According to rev-vdW-DF2, Mo(CH₂CHCH₂)₄ adsorbed on NH-precovered Mo(110) with 9.1 NH per nm² (cell cross-section 1.75 nm^2) (remark: this method missed its lab check on clean surfaces; the layer rearranges into a higher form than its reference, and a lower one may exist; the layer has a lower arrangement that the search missed) has an energy of adsorption (negative = exothermic) of -1.42 eV and a ΔΔE_ads vs. clean surface (positive = weaker binding) of 1.00 eV.
At the optB88-vdW//rev-vdW-DF2 level, CH₃/RuAl(110) with mixed Al/Ru termination (remark: the same calculation in rev-vdW-DF2 missed its lab check) shows an energy of adsorption (negative = exothermic) of -2.08 eV and a formation energy ΔE_f with respect to gaseous CH₄ and H₂ of 0.33 eV.
At the RPBE//rev-vdW-DF2 level, Ir(hfac)(CO)2 adsorbed on Ir(211) precovered with 7.7 CO per nm² (1.82 nm² cell, hfac: hexafluoroacetylacetonate) (remark: the same calculation in rev-vdW-DF2 missed its lab check on clean surfaces; it may split as it lands) shows an energy of adsorption (negative = exothermic) of 2.80 eV.
According to rev-vdW-DF2, CH₄/Al-terminated Al₃Ta(110) with an Ta precoverage of 17.9 nm⁻² (cell cross-section 1.4 nm^2) (remark: this method missed its lab check on clean surfaces) has an energy of adsorption (negative = exothermic) of -0.29 eV.
At the RPBE-D3//r2SCAN+rVV10 level, ethyl mercaptan adsorbed on a bare GaSb(110) surface (molecular adsorbate, areal density 0.63 nm⁻²) (remark: the same calculation in r2SCAN+rVV10 missed its lab check) shows an adsorption energy, defined as E(adsorbate/surface) − E(surface) − E(free adsorbate) of -0.78 eV.
At the RPBE-D3//r2SCAN+rVV10 level, AsH₃ on GaN(0001) terminated by a 3:1 mix of NH₂ and NH₃ on the top Ga atoms (molecular adsorbate, areal density 0.95 nm⁻²) (remark: not checked against measurements; the slab has an unscreened polarization field) shows an adsorption energy, defined as E(adsorbate/surface) − E(surface) − E(free adsorbate) of -0.22 eV.
At the optB88-vdW//rev-vdW-DF2 level, N₂H₄ adsorbed on CH₂CHCH₂-precovered Rh(211) with 2.8 CH₂CHCH₂ per nm² (cell cross-section 1.07 nm^2) (remark: the same calculation in rev-vdW-DF2 missed its lab check on clean surfaces) shows an energy of adsorption (negative = exothermic) of -1.28 eV and a ΔΔE_ads vs. clean surface (positive = weaker binding) of 0.47 eV.
At the r2SCAN+rVV10//rev-vdW-DF2 level, Si2Cl6 adsorbed on Si-terminated NbSi2(10-12) precovered with 7.8 Cl per nm² (1.53 nm² cell) (remark: the same calculation in rev-vdW-DF2 missed its lab check on clean surfaces; the surface itself rearranges; the layer rearranges into a lower form than its reference) shows an energy of adsorption (negative = exothermic) of -0.46 eV and a ΔΔE_ads vs. clean surface (positive = weaker binding) of 0.08 eV.
At the rev-vdW-DF2 level, C₂H₄(ads) on NiAl(100) with Al termination (remark: this method missed its lab check) shows an energy of adsorption (negative = exothermic) of -1.80 eV and a formation energy ΔE_f with respect to gaseous CH₄ and H₂ of 0.55 eV.
At the RPBE//rev-vdW-DF2 level, CH₄ adsorbed on the AlCl-precovered (4.4 nm⁻²), Al/Co-terminated CoAl(110) surface (cell cross-section 0.91 nm^2) (remark: the same calculation in rev-vdW-DF2 missed its lab check on clean surfaces; the program warned about an electronic state) shows an energy of adsorption (negative = exothermic) of 0.15 eV and a ΔΔE_ads vs. clean surface (positive = weaker binding) of 0.09 eV.
At the r2SCAN+rVV10//rev-vdW-DF2 level, Si2H6 adsorbed on Si-terminated C54-TiSi2(111) precovered with 3.9 (Cp) per nm² (1.82 nm² cell) (remark: the same calculation in rev-vdW-DF2 missed its lab check on clean surfaces; the layer has a lower arrangement that the search missed) shows an energy of adsorption (negative = exothermic) of -0.36 eV.
According to vdW-DF2, CO₂/θ-TaN(0001) with a full monolayer of NH on the next-layer N positions (molecular adsorbate, areal density 1.12 nm⁻²) (remark: not checked against measurements; an idealized termination) has an adsorption energy, defined as E(adsorbate/surface) − E(surface) − E(free adsorbate) of -0.18 eV.
According to RPBE-D3//r2SCAN+rVV10, SiH2Cl2 adsorbed on fluorinated anatase TiO2(001), with 4.7 terminal F per nm² (coverage 0.78 per nm², intact) (remark: not checked against measurements; partly dissociated, with a bond stretched by over 18%; the real surface's reconstruction is left out; at best metastable, as a reacted form is lower in r2SCAN+rVV10) has an adsorption energy, defined as E(adsorbate/surface) − E(surface) − E(free adsorbate) of -0.36 eV.
At the rev-vdW-DF2 level, Si₂H₆ on Ru/Si-terminated CsCl-type RuSi(110) precovered with 13.4 O atoms per square nanometre (cell cross-section 0.97 nm^2) (remark: this method missed its lab check on clean surfaces; the surface itself rearranges; it may split as it lands; the layer has a lower arrangement that the search missed; may include a further rebuilding of the surface) shows an energy of adsorption (negative = exothermic) of -0.39 eV.
At the HSE06-D3//r2SCAN+rVV10 level, trisilylamine adsorbed on α-cristobalite SiO2(101) with 4.9 Si-CH3 per nm² (molecular adsorbate, areal density 0.61 nm⁻²) (remark: not checked against measurements) shows an adsorption energy, defined as E(adsorbate/surface) − E(surface) − E(free adsorbate) of -0.47 eV.
At the optB88-vdW//rev-vdW-DF2 level, RuCl2(CO)3 adsorbed on Ru(0001) precovered with 3.9 Cl per nm² (1.02 nm² cell) (remark: the same calculation in rev-vdW-DF2 missed its lab check on clean surfaces; the layer rearranges into a higher form than its reference, and a lower one may exist) shows an energy of adsorption (negative = exothermic) of -4.01 eV.